Computed values

r²SCAN predicts that hexagonal Fe₃GeTa₂ (space group No. 194) has a shear modulus of 105 GPa, a Young's modulus of 266 GPa, a Poisson ratio of 0.27, a density of 12.2 g/cm³, a hydrostatic bulk modulus of 190 GPa and a universal anisotropy index of 0.23.
r²SCAN+rVV10 gives monoclinic C₈H₇NO₃S (space group No. 11) a bulk over shear modulus of 2.37, a longitudinal sound speed of 3.25 km/s, a transverse sound speed of 1.69 km/s, a mean sound speed of 1.89 km/s, a Debye temperature of 260 K and a minimum lattice thermal conductivity of 0.79 W/(m K).
r²SCAN+rVV10 predicts that Pa2Br8F (space group Immm) has a states at the Fermi level per eV per atom of its element (Pa 6d) of 0.005, a states at the Fermi level per eV per atom of its element (Pa 5f) of 5.53, a states at the Fermi level per eV per atom of its element (Br 4p) of 0.007 and a states at the Fermi level per eV per atom of its element (F 2p) of 0.00.
r²SCAN gives cubic triuranium silicide (space group No. 221) an elastic constant (C11) of 185 GPa, an elastic constant (C12) of 118 GPa and an elastic constant (C44) of 137 GPa.
r²SCAN+U gives AgBiNiF6 (space group P-31c) a formation energy of -2.11 eV/atom.
r²SCAN gives orthorhombic CoHfIr (space group No. 74) a states at Fermi level with spin-orbit coupling of 0.48 per eV per atom and a cohesive energy with spin-orbit coupling of 6.31 eV/atom.
r²SCAN gives trigonal MoW₂ (space group No. 164) a volume of 15.8 Å³/atom.
r²SCAN predicts that Rb2W2O3(O2)4·3H2O (space group P-1) has an electron effective mass of 49.00 m_e.